Simulation summary

Mg(0001)/B₆O(011̄2), fit 2
functional: r2SCAN+rVV10
minimum interfacial distance: 1.91 angstrom
interfacial dipole: -0.732 eV

Ti₃Al(101̄0)/HoN(100)
functional: r2SCAN+rVV10
minimum interfacial distance: 1.95 angstrom
interfacial dipole: 0.800 eV

NdAlO₃(011̄2)/BiOCl(001)
functional: r2SCAN+rVV10
minimum interfacial distance: 2.97 angstrom

VN(100)/YAlO₃(001), fit 2
functional: r2SCAN+rVV10
minimum interfacial distance: 1.96 angstrom
interfacial dipole: 0.206 eV